Simulation summary

LiRuC2O6 [R-3]
functional: WC
theoretical band gap: 0.00 eV

MoTiGaC [P-3m1, trigonal], on the lattice of MoCrGaC
functional: DFT (LDA)
theoretical band gap: 0.00 eV